[r2SCAN] C1 Mo2 Nb3 (space group Cmcm): density ρ = 8.91 g cm⁻³, E_compound − E_competing phases = 226 meV per atom, E_coh per atom = 6.49 eV per atom, electronic DOS g(E_F) = 0.72 per eV per atom
[r2SCAN] Mn1 Rh1 Sn1 Zn1 (space group I4̄m2): density ρ = 9.05 g cm⁻³, E_coh per atom = 3.62 eV per atom, electronic DOS g(E_F) = 0.284 per eV per atom
[r2SCAN+rVV10] S5 Ta1 Ti2 (space group P1̄): density ρ = 4.97 g cm⁻³, E_compound − E_competing phases = 49 meV per atom, E_coh per atom = 5.66 eV per atom, electronic DOS g(E_F) = 0.46 per eV per atom
[r2SCAN+rVV10] Cu4 I2 O1 (space group Cmme): density ρ = 5.92 g cm⁻³, E_compound − E_competing phases = 73 meV per atom, E_coh per atom = 3.45 eV per atom
[r2SCAN] N2 O3 Ti4 (space group C2/m): density ρ = 4.89 g cm⁻³, E_compound − E_competing phases = 12 meV per atom, E_coh per atom = 6.70 eV per atom, electronic DOS g(E_F) = 0.31 per eV per atom
[PBEsol] Co1 N2 Y2 (space group I4/mmm): density ρ = 6.31 g cm⁻³, E_compound − E_competing phases = 139 meV per atom, electronic DOS g(E_F) = 0.56 per eV per atom
[r2SCAN] In5C3 (space group P-3m1): density ρ = 5.94 g cm⁻³, E_coh per atom = 4.33 eV per atom, electronic DOS g(E_F) = 0.27 per eV per atom
[r2SCAN] HfMo4C5 (space group R-3m): density ρ = 9.78 g cm⁻³, E_compound − E_competing phases = 105 meV per atom, E_coh per atom = 6.94 eV per atom, electronic DOS g(E_F) = 0.31 per eV per atom